Calculated properties

compound	symmetry	case	functional	result
Co1 Ge1 Ni1 Si1	#26	-	HISS	electronic density of states near the Fermi level (within about 0.2 eV) 0.131 states/eV per atom
Ge3 Pt1 Sr1	#107	+1.2% uniaxial strain along [001]	DFT (r2SCAN)	lowest ω_opt(Γ) (< 0 if imaginary) 92.71 cm⁻¹